| Compound | System | Theory | Remark | H binding energy, EF at the top of the Al0.25Ga0.75N valence band, reference interstitial H 5.7 Å into amorphous Si3N4, positive when bound [eV] |
|---|---|---|---|---|
| N dangling bond (backed by two Si) with added H near the interface of Si3N4 on the polar faces of Al0.25Ga0.75N | interface 1, a-Si3N4 on the metal face of Al0.25Ga0.75N(0001), 5.4 Å into the Si3N4 | r²SCAN | one site in one model; a lower structure may be missing; a form with H as a separate proton is probably lower; not checked against measurements | 0.27 |